First-principles data

Task: estimate the HISS result for Ga on Si's site next to interstitial H in α-quartz SiO2 (space group P3221) (net spin 1 μB at charge -1 and 0 μB at charge -2, in a metastable form at charge -2) (remark: it has rearranged away from the named sites; one charge is never the lowest (negative U); the pair isn't bound at some charges).
Answer: generalised configuration coordinate offset ΔQ between the -1 and -2 charge states 7.59 amu^½ Å and max. atomic displacement, -1/-2 0.55 Å

Task: estimate the r2SCAN meta-GGA result for an O atom (neighbours Ga at 1.86 Å (which has 4 O), Zn at 1.93 Å (4 O), In at 2.08 Å (4 O); 2.6 Å from the defect) at interstitial H (charge -1; as H on metal; nearest metals Zn at 1.7 Å, In at 1.9 Å, Ga at 2.9 Å, Zn at 3.4 Å and Zn at 3.5 Å) in a-InGaZnO (In:Ga:Zn = 1:1:2) (remark: such values missed their lab check; a learned potential made the glass; usually not the lowest form at this charge).
Answer: ¹⁷O QCC (C_Q) 3.80 MHz and asymmetry parameter of the nuclear quadrupole interaction 0.64

Task: estimate the HSE06 on r2SCAN+rVV10 geometries result for Pca2₁ ZrO2 with 3.12% Ba on cation sites, compensated by vacancies on 1.56% of O sites ((001) epitaxial film, +2% biaxial strain, alloy modeled by one Zr31BaO63 SQS) (remark: not checked against measurements).
Answer: calculated energy gap (counting any defect levels) 5.1 eV

Q: What does PBEsol ΔSCF on HSE06 geometries give for an Al atom (bonded to 4 O at 1.74 to 1.81 Å; 3.0 Å from the defect's centre; 1.3 Å into the amorphous Al2O3 from the interface) at an O vacancy (charge +2; 2.0 Å into the amorphous Al2O3 from the interface) in a stack of a-Al2O3-coated a-InGaZnO4 (remark: atoms' shifts narrowly missed their lab check; one small model of the interface; includes a wider rearrangement of the stack; the frozen core made Al's shifts 12% off in test molecules; not converged with the cell's size)?
A: The Al 2p core-level shift with respect to the mean binding energy in the interior of a-Al2O3 without the defect is 0.51 eV and the initial-state (IS) core-level shift ΔE_IS of Al 2p, with the mean binding energy inside the defect-free amorphous Al2O3 taken as zero is 0.56 eV.

Q: What does ωB97M-V//ωB97X-D3(BJ) give for the gas-phase dissociation CuFCl⁺ → CuCl⁺ + F (remark: not checked against measurements; a ground state's spin is unsure)?
A: The dissociation energy (T = 0 K) is 1.71 eV.

Task: estimate the RPBE result for a single Mo adatom on W(110) with Co in a quarter of its top layer (remark: not checked against measurements; the added element's arrangement is assumed).
Answer: E_a for hopping along the fast-diffusion direction 1.110 eV and barrier for replacement of a surface-layer atom by the adatom (exchange process) 1.687 eV

Q: What does rev-vdW-DF2 give for the reaction Sc(MeCp)2* → Sc(MeCp)* + (MeCp)* on Al/Sc-terminated Al3Sc(111) (remark: this method puts whole depositions too far uphill)?
A: The energy change of the surface reaction, each species adsorbed on its own is -0.10 eV.

Q: What does PBE0-D3(BJ)//ωB97X-D3(BJ) give for the gas-phase dissociation BF3(thf) → BF2(thf) + F (thf: tetrahydrofuran) (remark: not checked against measurements)?
A: The bond dissociation energy (BDE) at 0 K is 7.22 eV.

Q: What does optB88-vdW//r2SCAN+rVV10 give for the reaction RuO4 → RuO3* + O* at a full inhibitor layer of N,N-dimethylaniline (bound by PhNMe2 → C8H10N* + ½ H2; 1.9 per nm²), less one molecule per cell, on clean Ru(0001) surface (1.57 nm² surface unit cell) (remark: not checked against measurements; an unconfirmed saddle; its electronic state is in doubt)?
A: The transition-state energy relative to the separated reactants is -4.99 eV and the change in transition-state energy due to the inhibitor (inhibited − uninhibited, most favorable site on each) is -0.43 eV.

Task: estimate the r2SCAN meta-GGA result for silicon at an interstitial site in alpha-quartz germanium oxide (space group No. 152) (remark: the spin is unsure; a lower state may be missing; the guest may have taken a host atom's site; this charge state isn't settled).
Answer: local magnetic moment on the Si atom in charge state +3, within its PAW sphere 0.00 μB

Q: What does r2SCAN+rVV10 give for 1H-WS2 monolayer, free-standing, with two side-by-side S vacancies in the upper S plane and one Li atom (adsorption from the upper side, relaxed)?
A: The Li Bader charge is 0.91 e, the Li magnetic moment (Hirshfeld) is 0.01 μB, the spin moment of the whole cell (N↑ − N↓) is 1 μB and the nearest-neighbour Li–W distance is 2.89 Å.

Task: estimate the r2SCAN+rVV10 result for the reaction Si-CH3 + HF → Si-F + CH4 of one molecule with one Si-CH3 bond in hydrogenated amorphous silicon carbide (a-SiC:H, 42 at.% H, Si40C44H60 cell) (lowest identified by screening such bonds) (remark: this method missed its lab check on reaction energies; the glass is a bond-switching model).
Answer: energy of reaction (referenced to the free gas and pristine glass, with the byproduct desorbed to the gas phase, negative when favorable) -1.87 eV